Q: What does r2SCAN meta-GGA give for the Hf-Zn-Al compound Hf₂ZnAl₃ (space group R3̄m, #166)?
A: The mean Bader basin volume (Hf) is 17.3 Å³, the mean Bader basin volume (Zn) is 19.8 Å³ and the mean Bader basin volume (Al) is 15.4 Å³.

Q: What does r2SCAN meta-GGA give for the Ba-Zn compound BaZn₁₂ (space group I4/mmm, #139)?
A: The mean Bader basin volume (Ba) is 24.4 Å³ and the mean Bader basin volume (Zn) is 16.0 Å³.

Task: estimate the r2SCAN meta-GGA result for Ca4FeSn8 (space group Pmm2).
Answer: mean Bader basin volume (Ca) 15.0 Å³, mean Bader basin volume (Fe) 17.3 Å³ and mean Bader basin volume (Sn) 33.6 Å³

Q: What does r2SCAN meta-GGA give for K₂Cu(CO₃)(PO₄) (space group P1̄, #2)?
A: The mean Bader basin volume (K) is 19.3 Å³, the mean Bader basin volume (Cu) is 10.2 Å³, the mean Bader basin volume (C) is 3.4 Å³, the mean Bader basin volume (P) is 2.9 Å³ and the mean Bader basin volume (O) is 16.4 Å³.

Q: What does r²SCAN+rVV10 give for ordered W₀.₂₅Mo₀.₇₅Te₁.₅Se₀.₅ (space group P3m1, #156)?
A: The mean Bader basin volume (W) is 16.5 Å³, the mean Bader basin volume (Mo) is 15.5 Å³, the mean Bader basin volume (Te) is 29.5 Å³ and the mean Bader basin volume (Se) is 26.0 Å³.

Q: What does r²SCAN+rVV10 give for Cs7Co4Se8 (space group C2/c)?
A: The mean Bader basin volume (Cs) is 38.9 Å³, the mean Bader basin volume (Co) is 12.3 Å³ and the mean Bader basin volume (Se) is 39.6 Å³.

Task: estimate the r2SCAN meta-GGA result for the Ti-Zn-In compound Ti₆Zn₅In (space group Immm, #71).
Answer: mean Bader basin volume (Ti) 12.5 Å³, mean Bader basin volume (Zn) 18.7 Å³ and mean Bader basin volume (In) 23.4 Å³

Q: What does r²SCAN+rVV10 give for Rb2PbSeS2 (space group P-1)?
A: The mean Bader basin volume (Rb) is 29.4 Å³, the mean Bader basin volume (Pb) is 24.3 Å³, the mean Bader basin volume (Se) is 45.3 Å³ and the mean Bader basin volume (S) is 38.0 Å³.

Q: What does r2SCAN meta-GGA give for La₆Si₇Br₃ (space group Pmmn, #59)?
A: The mean Bader basin volume (La) is 23.3 Å³, the mean Bader basin volume (Si) is 24.9 Å³ and the mean Bader basin volume (Br) is 35.4 Å³.

Task: estimate the r2SCAN meta-GGA result for Y2Ti3Si4 (space group P21/c).
Answer: mean Bader basin volume (Y) 15.1 Å³, mean Bader basin volume (Ti) 11.7 Å³ and mean Bader basin volume (Si) 23.9 Å³

Q: What does r2SCAN meta-GGA give for the Pd-Cu-Ag compound Pd₉Cu₂Ag (space group P4/mmm, #123)?
A: The mean Bader basin volume (Pd) is 15.3 Å³, the mean Bader basin volume (Cu) is 11.2 Å³ and the mean Bader basin volume (Ag) is 14.7 Å³.

Q: What does r2SCAN meta-GGA give for Cu3Au-type PdAu₃?
A: The mean Bader basin volume (Pd) is 15.3 Å³ and the mean Bader basin volume (Au) is 17.3 Å³.